Simulation summary

compound; system; theory; remark; principal ¹³⁹La hyperfine value (smallest in size) [MHz]; principal ¹³⁹La hyperfine value (middle in size) [MHz]; principal ¹³⁹La hyperfine value (largest in size) [MHz]
hexagonal La2O3; Ni atom occupying a La lattice site, charge -2, spin 1/2, about C1 symmetry, nucleus: La with 7 O at 2.33 to 2.98 Å, 3.51 Å from the atom with the most spin, mean of 2 alike; HSE06; "hardly checked against measurements for such a metal; the isotropic part lacks core polarization"; -5.44; -6.87; -7.11